crystal  space group  functional  compression modulus [GPa]
W5Ta3  Im-3m, #229  DFT (r2SCAN)  276